First-principles data

Formula & System & Theory & Remark & E$_{int}$ at R = 3 Å [eV] \\
\hline
isolated system of one neutral cadmium atom and one neutral barium atom & pair energy minus the sum of the isolated-atom energies, lowest state found & scalar-relativistic CCSD(T) & not checked against measurements & 0.721 \\